Computed values

Q: What does r²SCAN-D4//ωB97X-D3(BJ) give for the gas-phase ligand exchange MoCp2Cl2 + AlCl3 → MoCpCl3 + AlCpCl2 (remark: not checked against measurements; spin-contaminated)?
A: The enthalpy change at 298 K from the separated reactants to the singlet activated complex of step 1 of 2 is 39.6 kJ mol⁻¹.

Q: What does PBE0-D3(BJ)//ωB97X-D3(BJ) give for the gas-phase silylation Rh(EtCp)(cod) + SiH4 → Rh(SiH3)(cod) + EtCpH (EtCpH: 1-ethylcyclopentadiene, cod: 1,5-cyclooctadiene) (remark: not checked against measurements; part of the path wasn't followed, so the barrier may be higher; a lower saddle may exist)?
A: The enthalpy change at 298 K from the separated reactants to the singlet activated complex of step 1 of 2 is 110.9 kJ mol⁻¹.

Task: estimate the r²SCAN-D4//ωB97X-D3(BJ) result for the gas-phase ligand exchange Rh(C2H4)2(acac) + GeH4 → RhH(C2H4)2 + GeH3OC(CH3)(CHC(CH3)(O)) (acac: acetylacetonate) (remark: not checked against measurements; a far lower saddle may exist).
Answer: enthalpy change at 298 K from the separated reactants to the singlet activated complex of step 2 of 2 125.5 kJ mol⁻¹

Task: estimate the r²SCAN-D4//ωB97X-D3(BJ) result for the gas-phase ligand exchange Pt(CH3)2(1,5-cyclooctadiene) + Al(CH3)2Cl → Pt(CH3)(1,5-cyclooctadiene)Cl + Al(CH3)3 (cod: 1,5-cyclooctadiene) (remark: not checked against measurements; the saddle lies below the separated products; part of the path wasn't followed, so the barrier may be higher).
Answer: enthalpy change from the separated reactants to the singlet activated complex at 298 K 1.7 kJ mol⁻¹

Task: estimate the PBE0-D3(BJ)//ωB97X-D3(BJ) result for the gas-phase ligand exchange AlH(CH3)2 + TiCl4 → AlH(CH3)Cl + Ti(CH3)Cl3 (remark: not checked against measurements; DFT didn't confirm the whole path; the saddle lies below the separated products; a lower saddle may exist; part of the path wasn't followed, so the barrier may be higher).
Answer: enthalpy change from the separated reactants to the singlet activated complex at 298 K -16.0 kJ mol⁻¹

Q: What does r²SCAN-D4//ωB97X-D3(BJ) give for the exchange reaction MoO2(CH3)Cl(g) + Al(CH3)3(g) → MoO2(CH3)2(g) + Al(CH3)2Cl(g) (remark: not checked against measurements; the saddle lies below the separated products; part of the path wasn't followed, so the barrier may be higher)?
A: The enthalpy change from the separated reactants to the singlet activated complex at 298 K is -41.6 kJ mol⁻¹.

Q: What does PBE0-D3(BJ)//ωB97X-D3(BJ) give for the gas-phase ligand exchange SnCl2 + SiF4 → SnClF + SiClF3 (remark: not checked against measurements)?
A: The enthalpy change at 298 K from the separated reactants to the singlet activated complex of step 2 of 2 is 62.9 kJ mol⁻¹.

Q: What does PW6B95-D3(BJ)//ωB97X-D3(BJ) give for the exchange reaction MoO2I2(g) + TiCl4(g) → MoO2ClI(g) + TiCl3I(g) (remark: not checked against measurements)?
A: The enthalpy change at 298 K from the separated reactants to the singlet activated complex of step 2 of 2 is 20.0 kJ mol⁻¹.

Task: estimate the PW6B95-D3(BJ)//ωB97X-D3(BJ) result for the gas-phase ligand exchange TiBr4 + TiCl4 → TiBr3Cl + TiBrCl3 (remark: not checked against measurements).
Answer: enthalpy change at 298 K from the separated reactants to the singlet activated complex of step 1 of 2 3.0 kJ mol⁻¹

Q: What does r²SCAN-D4//ωB97X-D3(BJ) give for the exchange reaction SiH2I2(g) + TiCl4(g) → SiHClI2(g) + TiHCl3(g) (remark: not checked against measurements; part of the path wasn't followed, so the barrier may be higher)?
A: The enthalpy change from the separated reactants to the singlet activated complex at 298 K is 101.1 kJ mol⁻¹.

Task: estimate the r²SCAN-D4//ωB97X-D3(BJ) result for the exchange reaction ReF6(g) + AlH3(g) → ReHF5(g) + AlH2F(g) (remark: not checked against measurements; strong spin-orbit coupling is left out).
Answer: relative enthalpy of the transition state at 298 K, doublet path, step 1/2, versus separated reactants -19.3 kJ mol⁻¹

Task: estimate the r²SCAN-D4//ωB97X-D3(BJ) result for the gas-phase ligand exchange Rh(EtCp)(CO)2 + Al(CH3)3 → Rh(CH3)(CO)2 + Al(EtCp)(CH3)2 (remark: not checked against measurements; one step's saddle wasn't found in DFT).
Answer: enthalpy change at 298 K from the separated reactants to the singlet activated complex of step 1 of 2 77.2 kJ mol⁻¹

Q: What does PBE0-D3(BJ)//ωB97X-D3(BJ) give for the gas-phase ligand exchange Sc(MeCp)3 + AlCl3 → Sc(MeCp)2Cl + Al(MeCp)Cl2 (remark: not checked against measurements)?
A: The enthalpy change at 298 K from the separated reactants to the singlet activated complex of step 1 of 2 is -97.6 kJ mol⁻¹.

Q: What does PBE0-D3(BJ)//ωB97X-D3(BJ) give for the gas-phase reaction Hf(CH3)2Cp2 + SiCl(OSiH3)3 → Hf(CH3)2CpCl + Si(OSiH3)3(cyclo[CHCHCHCHCH]) (second reactant: a molecular model of a chloride; surface modeled: silica) (remark: not checked against measurements)?
A: The enthalpy change at 298 K from the separated reactants to the singlet activated complex of step 2 of 2 is 129.6 kJ mol⁻¹.

Task: estimate the ωB97M-V//ωB97X-D3(BJ) result for the exchange reaction ReF6(g) + AlI3(g) → ReF5I(g) + AlFI2(g) (remark: not checked against measurements; strong spin-orbit coupling is left out).
Answer: relative enthalpy of the transition state at 298 K, doublet path, step 2/2, versus separated reactants -13.1 kJ mol⁻¹

Q: What does CCSD(T)//ωB97X-D3(BJ) give for the exchange reaction MoH(O)2Br(g) + AlH3(g) → MoH2(O)2(g) + AlH2Br(g) (remark: not checked against measurements; its basis overbinds saddles with such heavy atoms, so the barrier is probably too low)?
A: The enthalpy change at 298 K from the separated reactants to the singlet activated complex of step 1 of 2 is -87.3 kJ mol⁻¹.